DFT results

Calculations on the reaction Al(Me-amd)Cl2* → AlCl2* + Me-amd* on Al/Cu-terminated η2-CuAl(001) (axes b < c < a) (Me-amd: N,N'-dimethylacetamidinate) with RPBE//rev-vdW-DF2 yield an activation energy from the adsorbed reactant of 0.27 eV and an apparent activation energy relative to the gas-phase reactant of -0.32 eV.